Calculations on interstitial hydrogen in amorphous indium antimony oxide (In:Sb = 5:1) with DFT-r2SCAN (remark: a learned potential made the glass; not checked against measurements; the RPA puts such levels lower in energy; some of its traps are shallow in r2SCAN, and may ionise in a larger cell) yield a standard deviation over sites of the transition level (+1/-1) of 0.11 eV and a standard deviation over sites of the transition level (+1/-1, after any downhill hop at each charge) of 0.14 eV.
Calculations on a single Si adatom on Pd(100) with DFT-PBEsol yield an energy change on exchange with a surface atom of 0.258 eV.
Calculations on an intermediate of the gas-phase ligand exchange WH(O)2Cl + BH3 → WH2(O)2 + BH2Cl (singlet, whose only reacting bonds are the old W-Cl and the new W-H, off the path) with PBE0-D3(BJ)//ωB97X-D3(BJ) (remark: not checked against measurements) yield an enthalpy at 298 K relative to the separated reactants of -147.0 kJ/mol.
With HSE06 ΔSCF on r2SCAN+rVV10 geometries, we obtain for a C atom (bonded to 3 H and C) of intact adsorbed acetic acid on AlN (0001) face with adsorbed fluorine (F/top-layer Al atomic ratio = 0.75) (adsorbed at a surface density of 1.00 × 10¹⁴ per cm²) (remark: not checked against measurements; the slab has an unscreened polarization field; a bond of the surface opens) a core-level C 1s binding-energy shift (relative to C bonded to 3 H and C in gaseous AcOH) of 0.59 eV.
With DD-PBE0 on HSE06 geometries, we obtain for Mg on Hf's site next to Y on Hf's site in monoclinic HfO2 (P21/c) (charge 0, spin 1/2, about C1 symmetry, nucleus: Mg with 6 O at 1.98 to 2.30 Å, part of the defect, 2.3 Å from the atom with the most spin) a net spin on the atom (in its Voronoi cell) of 0.002 electrons.
With ωB97M-V/SMD//B3LYP-D4, we obtain for the third transition state in the aqueous cleavage of the Si-O bond of Si(OH)3-OAl(OH)2(H2O) (a cluster model of a silicate of Al) by water (helped by H3PO4) (3 further explicit waters, etchant at 1 mol/L, associative path; at this point: Si-O breaks) a Si-O Wiberg bond order (bond to the leaving group) of 0.24, an intrinsic atomic orbital charge on the central Si of 1.90 e and an intrinsic atomic orbital charge on the leaving O of -0.90 e.
Calculations on one adsorbed Hf atom on the bare (100) surface of TaC with RPBE (remark: the same calculation in r2SCAN+rVV10 missed its lab check on barriers) yield a hopping diffusion barrier in the easiest direction of 0.095 eV.
With DFT-r2SCAN, we obtain for Pb on Zn's site in zinc-blende ZnS (F-43m) (charge +2, atom: Zn with 4 S at 2.30 to 2.42 Å, 3.9 Å from the defect) a Bader charge of Zn (ground state) of 0.94 e and a change in the Bader charge of Zn (from the perfect crystal) of 0.00 e.
With PBEsol ΔSCF on r2SCAN geometries, we obtain for a Mg-on-Ga substitution next to a Sc-on-Ga substitution in GaN (charge -1, atom: N with 2 Ga at 1.90 Å, 1 Mg at 2.03 Å and 1 Sc at 2.03 Å, 2.0 Å from the defect) (remark: such values missed their lab check) a core-level N 1s binding-energy shift (relative to the perfect crystal) of -1.35 eV.
With DFT-HSE06, we obtain for a K-on-Ga substitution in β-Ga₂O₃ (C2/m, No. 12) (Ga site surrounded by 6 O atoms averaging 2.00 Å away, m_tot(q = +1) = 1 μB, m_tot(q = 0) = 0 μB) (remark: the same atoms are lower as another defect) a mass-weighted displacement ΔQ between the charge states (+1/0) of 2.53 amu^½ Å and a largest displacement of an atom between the charge states (+1/0) of 0.17 Å.
Calculations on a Cl-on-O substitution next to a Sc-on-Zr substitution in monoclinic ZrO₂ (P2₁/c, No. 14) (charge -1, spin 1/2, on the O site with 3 Zr at a mean 2.09 Å, about C1 symmetry, nucleus: Zr with 7 O at 2.07 to 2.28 Å, 3.14 Å from the atom with the most spin) with PBEsol on HSE06 geometries (remark: not checked against measurements) yield a quadrupole coupling eQVzz/h of ⁹¹Zr of -9.45 MHz.
With DFT-HSE06, we obtain for interstitial H near the interface of Al2O3 on cation-terminated In0.5Ga0.5As(001) (4.4 Å into the amorphous Al2O3 from interface 1, the upper cation-terminated (001) face of In0.5Ga0.5As against Al2O3, bonded to 1 O at charge +1, bonded to 1 Al at charge -1) (remark: one site in one model; not converged with the cell's size; its depth differs with its charge; this method missed its lab check) an effective correlation energy U (charge 0) of -4.46 eV.
With r2SCAN+rVV10, we obtain for the reaction SiHCl2* → SiHCl* + Cl* (decomposition of an adsorbed fragment; the group's Cl moves to a surface Si atom that is bonded to its site, and its Si atom bonds to a surface Si atom that is bonded to its site) at neighbouring atoms of two dimers in one row (Si-SiHCl2 and Si-H) on otherwise clean Si(001)-2×1 (2.36 nm² cell) (remark: the reference surface isn't in its lowest form; the reference surface relaxed to a lower form) a length of the new Cl-Si bond in the product of 2.09 Å and a length of the new Si-Si bond in the product of 2.35 Å.
Calculations on the elementary step SiHF₃* + * → SiHF₂* + F* on Ir(100) with harmonic transition-state theory on r2SCAN+rVV10//rev-vdW-DF2 (remark: the same calculation in rev-vdW-DF2 missed its lab check on barriers; the path may rise further; it probably has a faster way to split; only an estimate, as no saddle converged; a reactant or product has no intact minimum; further bonds break past the saddle) yield a log10 of the backward rate constant in s⁻¹ (300 °C, per site at unit coverages) of 11.7.
With DFT-r2SCAN, we obtain for C on B's site next to O on N's site in BN (F-43m) (charge 0, C3v symmetry, atom: the defect's O, with 3 B as neighbours) a single-atom (Einstein) wavenumber (stiffest axis, with all other atoms held) of 734 cm-1, a single-atom (Einstein) wavenumber (middle axis, with all other atoms held) of 732 cm-1 and a single-atom (Einstein) wavenumber (softest axis, with all other atoms held) of 619 cm-1.
Calculations on Be (P63/mmc) (in tension along [0001], other stresses relaxed) with RPBE (remark: not checked against measurements) yield an engineering tensile strain at the peak stress of 15 %.
With DFT-r2SCAN, we obtain for a Ga atom (bonded to 5 O; 3.35 Å from the defect) at an O vacancy with one H 2.6 Å away (charge -1; as H on metal; the missing O was bonded to 3 In; the metals nearest to the vacant site are In at 1.7 Å, In at 1.8 Å, In at 2.3 Å, In at 3.1 Å and Ga at 3.4 Å) in a-InGaZnO (In:Ga:Zn = 2:1:1) (remark: not checked against measurements; a learned potential made the glass; it may ionize in a larger cell; metals trap two of the electrons, and in HSE06 such forms are almost never as stable as charge +1; without the cell's charged background, about 0.2 eV higher per unit of positive charge; with the core hole its sign may differ) an initial-state Ga 1s binding-energy shift (relative to its element's mean in the defect-free film) of 0.06 eV and an initial-state Ga 1s binding-energy shift (relative to the same atom without the defect) of -0.14 eV.
Calculations on an extra P atom in amorphous Ru50Ta50 (relaxed from the largest voids, mean over sites) with RPBE on r2SCAN geometries (remark: the same calculation in r2SCAN missed its lab check; a learned potential made the glass; single hops understate the barrier to diffusion) yield a barrier of the easiest single hop of 1.04 eV.
Calculations on the gas-phase dissociative ionization e⁻ + TiCl3(NMe2) → TiCl3 + NMe2⁺ (rearranged) + 2 e⁻ with B2GP-PLYP-D3(BJ)//ωB97X-D3(BJ) (remark: not checked against measurements) yield a thermochemical threshold energy at 0 K of 9.12 eV.
With DFT-r2SCAN, we obtain for a Ga atom (with a share of the trapped electrons; neighbours O at 1.89, 1.92 and 1.94 Å; nearest metal Zn at 2.46 Å; 1.58 Å from the defect) at an O vacancy holding one H (charge -1; as H on metal; the missing O was bonded to 1 Ga and 3 Zn; nearest metals Ga at 1.6 Å, Zn at 1.7 Å, Zn at 2.1 Å, Zn at 2.2 Å and Zn at 3.0 Å) in amorphous gallium-zinc oxide (1:5 Ga:Zn) (remark: a learned potential made the glass; it may ionize in a larger cell; metals trap two of the electrons, and in HSE06 such forms are almost never as stable as charge +1) a gain of s electrons in the atom's sphere (relative to the same atom without the defect) of 0.10.
With DFT (LDA), we obtain for sulfur-substituted monoclinic Hf₀.₅Zr₀.₅O₂, space group P21/c, with S on 1.56% of anion sites (zero stress, one Hf₁₆Zr₁₆O₆₃S special quasirandom structure (SQS)) (remark: not checked against measurements) an energy relative to the polar Pca21 phase of -47.0 meV per formula unit.
Calculations on the band of the skeletal bend at CH bonded to two C and Ru (mixed with the bend of CH bonded to two C and Ru; skeletal bend at Ru bonded to five C and two O; one mode per cell) at the reacting site before the step O-H* + O-Ru(EtCp)* → (O)2Ru* + EtCpH (earlier: Ru(EtCp)(dmpd) binds at O-H and loses dmpd as Hdmpd; dmpd = 2,4-dimethylpentadienyl) on amorphous SiO₂ with 4.1 OH/nm² (supercell cross-section 1.5 nm²) with DFT-PBEsol (remark: not checked against measurements; one small patch, and a learned potential made the glass) yield an infrared intensity (per cell, field normal to the surface) of 0.1 km/mol.
With ωB97M-V/SMD//B3LYP-D4, we obtain for aqueous Si–N cleavage in a silicon nitride cluster model (ring Si(NH₂)₂NH(SiH₂NH)₃, site Si(NH₂)₂-NH, etchant H₃PO₄) (with 3 extra explicit water molecules and 1 M etchant, via an associative route) (remark: this method missed its lab check; ωB97M-V's Si-N barriers are far below those from measured etch rates) a gas-phase electronic part of the Gibbs energy barrier at 25 °C of 159.4 kJ/mol, a continuum solvation part of the Gibbs energy barrier at 25 °C of -126.2 kJ/mol, a zero-point part of the Gibbs energy barrier at 25 °C of -0.7 kJ/mol, a thermal enthalpy part of the Gibbs energy barrier at 25 °C of 0.0 kJ/mol and an entropic (-TΔS) part of the Gibbs energy barrier at 25 °C of -0.5 kJ/mol.
Calculations on an In atom (bonded to 6 O; 3.95 Å from the defect) at an O vacancy with one H 2.5 Å away (charge -1; as H on metal; the missing O was bonded to 2 In, 1 Ga and 1 Zn; the metals nearest to the vacant site are In at 1.8 Å, In at 1.9 Å, In at 2.7 Å, In at 3.3 Å and Ga at 3.6 Å) in a-InGaZnO (In:Ga:Zn = 5:1:3) with DFT-r2SCAN (remark: not checked against measurements; a learned potential made the glass; it may ionize in a larger cell; metals trap two of the electrons, and in HSE06 such forms are almost never as stable as charge +1; without the cell's charged background, about 0.2 eV higher per unit of positive charge; with the core hole its sign may differ) yield an initial-state In 1s binding-energy shift (relative to its element's mean in the defect-free film) of -0.45 eV and an initial-state In 1s binding-energy shift (relative to the same atom without the defect) of 0.01 eV.
With DFT-r2SCAN, we obtain for Zn diffusion via vacancies in hexagonal Re (P6₃/mmc, No. 194) (substitutional on the Re site, paired with V_Re) (remark: this method missed its lab check on differences between solutes) an activation energy of diffusion with equilibrium vacancies of 4.88 eV and an activation energy of diffusion at a fixed vacancy concentration of 1.62 eV.
With HSE06 on r2SCAN geometries, we obtain for an O atom (bonded to 2 Ga and 2 Zn at 1.89 to 2.13 Å) in amorphous gallium-zinc oxide (1:1 Ga:Zn) (quenched structure 6, no defects) (remark: such values missed their lab check; a learned potential made the glass) a quadrupole coupling C_Q of ¹⁷O of 2.70 MHz.
Calculations on Si–N bond cleavage in the silicon nitride cluster model Si(NH₂)(OH)₂-N(SiH₃)₂ by HF with H₃PO₄ in aqueous solution (extra explicit H2O: 3, etchant: 1 mol/L, preassociated, mechanism: associative) with LC-ωPBE-D3(BJ)/SMD//B3LYP-D4 (remark: this method missed its lab check) yield a Gibbs energy of the reactant complex relative to the separated reactants (25 °C) of -17.4 kJ/mol, a Gibbs energy of the first transition state relative to the separated reactants (Si-F forms and H transfer, 25 °C) of -2.4 kJ/mol, a Gibbs energy of the first intermediate relative to the separated reactants (adduct, 25 °C) of -33.5 kJ/mol, a Gibbs energy of the second transition state relative to the separated reactants (H transfer, 25 °C) of -21.0 kJ/mol, a Gibbs energy of the second intermediate relative to the separated reactants (adduct, 25 °C) of -23.7 kJ/mol and a Gibbs energy of the third transition state relative to the separated reactants (Si-N breaks, 25 °C) of -2.7 kJ/mol.
With BEEF-vdW on rev-vdW-DF2 geometries, we obtain for an ordered monolayer of the carboxylic acid C7H5F9O2 (R-COOH → RCOO* + H*, R = 1H,1H,2H,2H-perfluorohexyl, H* on a surface anion) on uncoated rutile-phase TiO₂(110) (packing density 3.49 molecules/nm², 2 per supercell) (remark: not checked against measurements; sensitive to the slab's thickness; protons moved, so the layer isn't quite the equation's product) a reaction energy per molecule (from the uncoated surface and the gas, negative if favourable) of -1.64 eV.
Calculations on a Ti-on-Ga substitution in GaAs (charge -1, spin 1, about Td symmetry, nucleus: Ti with 4 As at 2.54 Å, part of the defect and with the most spin) with r2SCAN on HSE06 geometries yield a net spin on the atom (in its Voronoi cell) of 1.639 electrons.
With DD-PBE0, we obtain for a single F-for-O substitution in a low-density model of amorphous InGaZnO₄ at 5.53 g/cm³ (fourfold O site in the pristine host, with Ga at 1.91 Å and Zn at 2.01, 2.03 and 2.19 Å) (remark: a learned potential made the glass; not checked against measurements; one site in one model) a Fermi level, counted upwards from the conduction band minimum, at which the ion takes two electrons and parts into a neutral O vacancy and a distant ion (charge +1) of 0.05 eV.
With DFT-r2SCAN, we obtain for HfO₂ in the polar orthorhombic Pca2_1 structure with Sr replacing 3.12% of the cations and O vacancies on 1.56% (compensating) and 1.56% (uncompensated) of the O sites (fully relaxed, one Hf₃₁SrO₆₂ special quasirandom structure (SQS), single-domain, x_1 along the long axis and x_3 along P, with P referenced to fluorite) (remark: not checked against measurements) a piezoelectric constant e33 of -1.32 C/m², a piezoelectric constant e31 of -1.59 C/m², a piezoelectric constant e32 of -1.44 C/m², a piezoelectric constant e15 of -0.26 C/m² and a piezoelectric constant e24 of 0.58 C/m².
Calculations on the Au(001)/P4mm-PbZr₀.₅Ti₀.₅O₃(001)/Au(001) junction in short circuit (16 cation planes thick, ending in (Zr,Ti)O2 below and PbO above, ordered alloy, fcc Au strained to fit the film, abrupt single-domain model) with LDA on r2SCAN+rVV10 geometries (remark: not checked against measurements; sensitive to the k-mesh) yield a difference between the polarities in the two interfaces' mean electron barrier (polarized up minus down) of -0.08 eV.